Formula & System & Functional & Remark & Result \\
\hline
Ru(CH3C(CH2)CH3)Cl3* dissociation to RuCl3* and CH3C(CH2)CH3* on Al-terminated RuAl(100) & - & harmonic transition-state theory on RPBE//rev-vdW-DF2 & a bond is so stretched that an adsorbate may be little more than its pieces; only an estimate, as no saddle converged & log10 of the backward rate constant in s⁻¹ (300 °C, per site at unit coverages) 11.3 \\
gaseous SbCl3(NH3)⁻ & doublet, in loosely held pieces, anion of: amminetrichloroantimony & ωB97X-D3(BJ) & - & zero-point energy 1.058 eV; lowest harmonic wavenumber 28 cm-1; highest harmonic wavenumber 3607 cm-1 \\